Computed values

Q: What does DFT-r2SCAN give for AlMoTi3 (Cmcm, orthorhombic)?
A: The ħω_p is 2.48 eV, the RMS Fermi velocity is 1.91 ×10⁵ m/s, the ρ0λ product is 17.2 ×10⁻¹⁶ Ω m², the smallest principal plasma frequency is 2.28 eV, the Drude plasma energy (maximum over directions) is 2.68 eV and the resistivity × MFP along the best axis is 15.5 ×10⁻¹⁶ Ω m².

Q: What does DFT-r2SCAN give for TaTiCa2N4 (P2/m, monoclinic)?
A: The ħω_p is 4.26 eV, the RMS Fermi velocity is 5.97 ×10⁵ m/s, the ρ0λ product is 16.5 ×10⁻¹⁶ Ω m², the smallest principal plasma frequency is 3.93 eV, the Drude plasma energy (maximum over directions) is 4.50 eV and the resistivity × MFP along the best axis is 15.3 ×10⁻¹⁶ Ω m².

Task: estimate the DFT-r2SCAN result for Fe4TaZr3 (P4/mmm, tetragonal).
Answer: ħω_p 3.31 eV, RMS Fermi velocity 3.67 ×10⁵ m/s, ρ0λ product 17.4 ×10⁻¹⁶ Ω m², smallest principal plasma frequency 3.08 eV, Drude plasma energy (maximum over directions) 3.42 eV and resistivity × MFP along the best axis 16.3 ×10⁻¹⁶ Ω m²

Task: estimate the DFT-r2SCAN result for CrAu5 (Cmmm).
Answer: ħω_p 4.95 eV, RMS Fermi velocity 8.08 ×10⁵ m/s, ρ0λ product 17.2 ×10⁻¹⁶ Ω m², smallest principal plasma frequency 4.53 eV, Drude plasma energy (maximum over directions) 5.63 eV and resistivity × MFP along the best axis 13.4 ×10⁻¹⁶ Ω m²

Q: What does DFT-r2SCAN give for AgHfGe (I4/mmm, tetragonal)?
A: The ħω_p is 4.06 eV, the RMS Fermi velocity is 7.04 ×10⁵ m/s, the ρ0λ product is 21.4 ×10⁻¹⁶ Ω m², the smallest principal plasma frequency is 3.45 eV, the Drude plasma energy (maximum over directions) is 4.34 eV and the resistivity × MFP along the best axis is 18.9 ×10⁻¹⁶ Ω m².

Q: What does DFT-r2SCAN give for Ga3Cu8 (C2/m, monoclinic)?
A: The ħω_p is 8.07 eV, the RMS Fermi velocity is 10.8 ×10⁵ m/s, the ρ0λ product is 8.47 ×10⁻¹⁶ Ω m², the smallest principal plasma frequency is 7.53 eV, the Drude plasma energy (maximum over directions) is 8.52 eV and the resistivity × MFP along the best axis is 7.76 ×10⁻¹⁶ Ω m².

Q: What does DFT-r2SCAN give for IrNb8 (I4/mmm, tetragonal)?
A: The ħω_p is 5.60 eV, the RMS Fermi velocity is 5.03 ×10⁵ m/s, the ρ0λ product is 8.76 ×10⁻¹⁶ Ω m², the smallest principal plasma frequency is 4.91 eV, the Drude plasma energy (maximum over directions) is 6.77 eV and the resistivity × MFP along the best axis is 6.24 ×10⁻¹⁶ Ω m².

Q: What does r²SCAN+rVV10 give for Cu3Te4 (C2/m)?
A: The ħω_p is 4.02 eV, the RMS Fermi velocity is 5.85 ×10⁵ m/s, the ρ0λ product is 19.2 ×10⁻¹⁶ Ω m², the smallest principal plasma frequency is 2.57 eV, the Drude plasma energy (maximum over directions) is 5.06 eV and the resistivity × MFP along the best axis is 13.1 ×10⁻¹⁶ Ω m².

Task: estimate the DFT-r2SCAN result for AlGaPt2La (P4/nmm, tetragonal).
Answer: ħω_p 4.06 eV, RMS Fermi velocity 3.64 ×10⁵ m/s, ρ0λ product 12.3 ×10⁻¹⁶ Ω m², smallest principal plasma frequency 2.49 eV, Drude plasma energy (maximum over directions) 4.66 eV and resistivity × MFP along the best axis 9.60 ×10⁻¹⁶ Ω m²

Q: What does DFT-r2SCAN give for GaPd7Ca2P3 (I-4m2, tetragonal)?
A: The ħω_p is 3.53 eV, the RMS Fermi velocity is 4.36 ×10⁵ m/s, the ρ0λ product is 18.4 ×10⁻¹⁶ Ω m², the smallest principal plasma frequency is 1.76 eV, the Drude plasma energy (maximum over directions) is 4.14 eV and the resistivity × MFP along the best axis is 13.4 ×10⁻¹⁶ Ω m².

Q: What does DFT-r2SCAN give for Ni4Hf3Ge4 (Immm, orthorhombic)?
A: The ħω_p is 2.18 eV, the RMS Fermi velocity is 2.81 ×10⁵ m/s, the ρ0λ product is 38.0 ×10⁻¹⁶ Ω m², the smallest principal plasma frequency is 1.32 eV, the Drude plasma energy (maximum over directions) is 2.78 eV and the resistivity × MFP along the best axis is 27.6 ×10⁻¹⁶ Ω m².

Task: estimate the DFT-r2SCAN result for In2RhLa (Cmcm, orthorhombic).
Answer: ħω_p 3.76 eV, RMS Fermi velocity 5.51 ×10⁵ m/s, ρ0λ product 20.0 ×10⁻¹⁶ Ω m², smallest principal plasma frequency 3.60 eV, Drude plasma energy (maximum over directions) 4.00 eV and resistivity × MFP along the best axis 17.3 ×10⁻¹⁶ Ω m²

Task: estimate the DFT-r2SCAN result for dhcp Pd (P63/mmc, hexagonal).
Answer: ħω_p 6.05 eV, RMS Fermi velocity 3.94 ×10⁵ m/s, ρ0λ product 6.85 ×10⁻¹⁶ Ω m², smallest principal plasma frequency 5.42 eV, Drude plasma energy (maximum over directions) 6.34 eV and resistivity × MFP along the best axis 6.32 ×10⁻¹⁶ Ω m²
Measurements on Pd (Fm-3m) find a plasma energy of 5.67 eV (from infrared Drude fit, optical).

Q: What does DFT-r2SCAN give for AgPdTiZr (P4mm, tetragonal)?
A: The ħω_p is 3.15 eV, the RMS Fermi velocity is 4.11 ×10⁵ m/s, the ρ0λ product is 21.7 ×10⁻¹⁶ Ω m², the smallest principal plasma frequency is 2.85 eV, the Drude plasma energy (maximum over directions) is 3.30 eV and the resistivity × MFP along the best axis is 20.3 ×10⁻¹⁶ Ω m².

Q: What does DFT-r2SCAN give for CuPt2Mg (Cmmm, orthorhombic)?
A: The ħω_p is 6.45 eV, the RMS Fermi velocity is 8.14 ×10⁵ m/s, the ρ0λ product is 9.96 ×10⁻¹⁶ Ω m², the smallest principal plasma frequency is 5.76 eV, the Drude plasma energy (maximum over directions) is 6.93 eV and the resistivity × MFP along the best axis is 8.91 ×10⁻¹⁶ Ω m².

Q: What does DFT-r2SCAN give for Ni2SnP (Pnma)?
A: The ħω_p is 4.45 eV, the RMS Fermi velocity is 6.07 ×10⁵ m/s, the ρ0λ product is 15.6 ×10⁻¹⁶ Ω m², the smallest principal plasma frequency is 3.20 eV, the Drude plasma energy (maximum over directions) is 5.86 eV and the resistivity × MFP along the best axis is 9.76 ×10⁻¹⁶ Ω m².

Q: What does DFT-r2SCAN give for AlZn3Y2 (Fmmm, orthorhombic)?
A: The ħω_p is 4.06 eV, the RMS Fermi velocity is 4.98 ×10⁵ m/s, the ρ0λ product is 16.1 ×10⁻¹⁶ Ω m², the smallest principal plasma frequency is 3.92 eV, the Drude plasma energy (maximum over directions) is 4.18 eV and the resistivity × MFP along the best axis is 15.2 ×10⁻¹⁶ Ω m².

Q: What does DFT-r2SCAN give for Sn2Al2GaRhSc3 (Amm2, orthorhombic)?
A: The ħω_p is 2.91 eV, the RMS Fermi velocity is 4.56 ×10⁵ m/s, the ρ0λ product is 27.4 ×10⁻¹⁶ Ω m², the smallest principal plasma frequency is 2.86 eV, the Drude plasma energy (maximum over directions) is 2.95 eV and the resistivity × MFP along the best axis is 24.3 ×10⁻¹⁶ Ω m².

Task: estimate the DFT-r2SCAN result for GaZnCo (Pmmm, orthorhombic).
Answer: ħω_p 1.82 eV, RMS Fermi velocity 2.63 ×10⁵ m/s, ρ0λ product 47.7 ×10⁻¹⁶ Ω m², smallest principal plasma frequency 1.72 eV, Drude plasma energy (maximum over directions) 1.91 eV and resistivity × MFP along the best axis 34.1 ×10⁻¹⁶ Ω m²

Task: estimate the r²SCAN+rVV10 result for HfCaSb (P4/nmm, tetragonal).
Answer: ħω_p 2.88 eV, RMS Fermi velocity 5.37 ×10⁵ m/s, ρ0λ product 32.3 ×10⁻¹⁶ Ω m², smallest principal plasma frequency 0.85 eV, Drude plasma energy (maximum over directions) 3.47 eV and resistivity × MFP along the best axis 22.1 ×10⁻¹⁶ Ω m²

Task: estimate the DFT-r2SCAN result for RhFeYSi2 (I-4m2, tetragonal).
Answer: ħω_p 2.98 eV, RMS Fermi velocity 3.56 ×10⁵ m/s, ρ0λ product 20.7 ×10⁻¹⁶ Ω m², smallest principal plasma frequency 2.76 eV, Drude plasma energy (maximum over directions) 3.38 eV and resistivity × MFP along the best axis 16.8 ×10⁻¹⁶ Ω m²

Task: estimate the DFT-r2SCAN result for AlPtSm (Pnma, orthorhombic).
Answer: ħω_p 3.30 eV, RMS Fermi velocity 3.84 ×10⁵ m/s, ρ0λ product 19.9 ×10⁻¹⁶ Ω m², smallest principal plasma frequency 2.66 eV, Drude plasma energy (maximum over directions) 3.64 eV and resistivity × MFP along the best axis 17.8 ×10⁻¹⁶ Ω m²

Q: What does DFT-r2SCAN give for Ru3NbTi4 (Pmmm, orthorhombic)?
A: The ħω_p is 5.10 eV, the RMS Fermi velocity is 4.68 ×10⁵ m/s, the ρ0λ product is 9.81 ×10⁻¹⁶ Ω m², the smallest principal plasma frequency is 4.05 eV, the Drude plasma energy (maximum over directions) is 5.83 eV and the resistivity × MFP along the best axis is 7.50 ×10⁻¹⁶ Ω m².

Q: What does DFT-r2SCAN give for Al4Mg2Sr3 (C2/m, monoclinic)?
A: The ħω_p is 2.91 eV, the RMS Fermi velocity is 4.52 ×10⁵ m/s, the ρ0λ product is 28.1 ×10⁻¹⁶ Ω m², the smallest principal plasma frequency is 2.17 eV, the Drude plasma energy (maximum over directions) is 3.27 eV and the resistivity × MFP along the best axis is 22.2 ×10⁻¹⁶ Ω m².

Q: What does DFT-r2SCAN give for Cu9Fe9S16 (P-42m)?
A: The ħω_p is 0.47 eV, the RMS Fermi velocity is 0.68 ×10⁵ m/s, the ρ0λ product is 171 ×10⁻¹⁶ Ω m², the smallest principal plasma frequency is 0.43 eV, the Drude plasma energy (maximum over directions) is 0.53 eV and the resistivity × MFP along the best axis is 139 ×10⁻¹⁶ Ω m².

Task: estimate the DFT-r2SCAN result for Fe3RhO (Pm-3m).
Answer: ħω_p 3.46 eV, RMS Fermi velocity 2.50 ×10⁵ m/s, ρ0λ product 11.8 ×10⁻¹⁶ Ω m² and degree of spin polarization of the current -23 %

Task: estimate the DFT-r2SCAN result for In2Pd3Ti (Cmmm, orthorhombic).
Answer: ħω_p 3.14 eV, RMS Fermi velocity 4.20 ×10⁵ m/s, ρ0λ product 22.5 ×10⁻¹⁶ Ω m², smallest principal plasma frequency 2.17 eV, Drude plasma energy (maximum over directions) 3.67 eV and resistivity × MFP along the best axis 16.3 ×10⁻¹⁶ Ω m²

Task: estimate the DFT-r2SCAN result for Sc6MnGa5 (Immm).
Answer: ħω_p 3.10 eV, RMS Fermi velocity 3.24 ×10⁵ m/s, ρ0λ product 19.2 ×10⁻¹⁶ Ω m², smallest principal plasma frequency 2.91 eV, Drude plasma energy (maximum over directions) 3.20 eV and resistivity × MFP along the best axis 17.5 ×10⁻¹⁶ Ω m²

Q: What does DFT-r2SCAN give for In3Ir5 (Cmmm, orthorhombic)?
A: The ħω_p is 3.75 eV, the RMS Fermi velocity is 3.69 ×10⁵ m/s, the ρ0λ product is 13.9 ×10⁻¹⁶ Ω m², the smallest principal plasma frequency is 2.88 eV, the Drude plasma energy (maximum over directions) is 4.33 eV and the resistivity × MFP along the best axis is 10.5 ×10⁻¹⁶ Ω m².

Q: What does DFT-r2SCAN give for ZnRh3Hf4 (I4/mmm, tetragonal)?
A: The ħω_p is 3.85 eV, the RMS Fermi velocity is 4.24 ×10⁵ m/s, the ρ0λ product is 15.0 ×10⁻¹⁶ Ω m², the smallest principal plasma frequency is 3.61 eV, the Drude plasma energy (maximum over directions) is 4.29 eV and the resistivity × MFP along the best axis is 11.7 ×10⁻¹⁶ Ω m².

Q: What does r²SCAN+rVV10 give for Bi4SnBa4 (P42/nmc, tetragonal)?
A: The ħω_p is 0.42 eV, the RMS Fermi velocity is 1.94 ×10⁵ m/s, the ρ0λ product is 588 ×10⁻¹⁶ Ω m², the smallest principal plasma frequency is 0.26 eV, the Drude plasma energy (maximum over directions) is 0.48 eV and the resistivity × MFP along the best axis is 464 ×10⁻¹⁶ Ω m².

Q: What does r²SCAN+rVV10 give for Bi3SnPd4Sr2 (P-4m2, tetragonal)?
A: The ħω_p is 4.30 eV, the RMS Fermi velocity is 5.99 ×10⁵ m/s, the ρ0λ product is 16.7 ×10⁻¹⁶ Ω m², the smallest principal plasma frequency is 2.92 eV, the Drude plasma energy (maximum over directions) is 4.84 eV and the resistivity × MFP along the best axis is 13.5 ×10⁻¹⁶ Ω m².